Calculated properties

Calculations on the reaction Ru(acac)2(CO)2* → Ru(acac)(CO)2* + acac* on Ru(10-15) precovered with 10.6 B per nm² (1.69 nm² cell, acac: acetylacetonate) with RPBE//rev-vdW-DF2 (remark: the surface itself rearranges; the barrier may be too high, as the path starts above the reactants' lowest state; the search may have missed a lower arrangement of the layer; DFT didn't follow the whole path) yield a forward barrier E<sub>a</sub>,fwd, referenced to the adsorbed reactant of 0.95 eV.

Calculations on RhCl(CO)<sub>2</sub>* → RhCl(CO)* + CO* on Rh(211) precovered with 5.6 Cl atoms/nm² (surface cell area 1.07 nm²) with rev-vdW-DF2 (remark: this method missed its lab check on clean surfaces' barriers; the layer rearranges into a higher form than its reference, and a lower one may exist) yield a forward barrier E<sub>a</sub>,fwd, referenced to the adsorbed reactant of 0.39 eV and a difference in gas-referenced transition-state energy between the covered and clean surfaces (covered − clean) of 1.59 eV.

With RPBE//rev-vdW-DF2, we obtain for the surface reaction NH<sub>3</sub>_ads → NH<sub>2</sub>_ads + H_ads on Mo(321) with 7.2 × 10¹⁴ cm⁻² of preadsorbed Br (surface cell area 1.11 nm²) a forward barrier E<sub>a</sub>,fwd, referenced to the adsorbed reactant of 1.01 eV, a reverse reaction barrier with respect to separately adsorbed products of 1.77 eV and a difference in gas-referenced transition-state energy between the covered and clean surfaces (covered − clean) of 0.63 eV.

Calculations on the reaction Al(EtCp)I2* → Al(EtCp)I* + I* on Al-terminated Ni2Al3(10-11) with optB88-vdW//rev-vdW-DF2 (remark: the same calculation in rev-vdW-DF2 missed its lab check; an adsorbate's ring lies on the surface, and has nearly left its metal) yield a forward barrier E<sub>a</sub>,fwd, referenced to the adsorbed reactant of 0.04 eV.

With RPBE//rev-vdW-DF2, we obtain for the reaction SiH2F* → SiHF* + H* on Co/Si-terminated CoSi2(110) (remark: the top lies below the separated reactants or products) a forward barrier E<sub>a</sub>,fwd, referenced to the adsorbed reactant of 0.12 eV.

With r²SCAN+rVV10//rev-vdW-DF2, we obtain for the surface reaction cyclo[CH(O)CH<sub>2</sub>CH<sub>2</sub>CHCHCH<sub>2</sub>CH<sub>2</sub>CH](ads) → cod(ads) + O(ads) on Pt(111) (cod: 1,5-cyclooctadiene) (remark: the same calculation in rev-vdW-DF2 missed its lab check) a forward barrier E<sub>a</sub>,fwd, referenced to the adsorbed reactant of 1.00 eV.

With r²SCAN+rVV10//rev-vdW-DF2, we obtain for CCHCHCC* dissociation into CCHCHC* and C* on Ir(100) (remark: the same calculation in rev-vdW-DF2 missed its lab check) a forward barrier E<sub>a</sub>,fwd, referenced to the adsorbed reactant of 1.50 eV.